Calculated properties

Q: What does r2SCAN+rVV10 give for a surface O atom (bonded to Si, and to Zr of the adsorbate; level with the adsorbate-free surface's top heavy atom; one of 2 alike) beside the adsorbed product of the step O-H* + O-ZrCl3* → (O)2ZrCl2* + HCl (earlier: ZrCl4 binds at O-H and loses Cl as HCl) on (101) face of alpha-cristobalite SiO2 carrying 4.9 hydroxyls per square nanometre as single silanols (surface coverage 0.61 nm⁻²) (remark: the product may have lower forms)?
A: The length of the O–Si bond is 1.63 Å and the bond length between surface O and adsorbate Zr is 1.93 Å.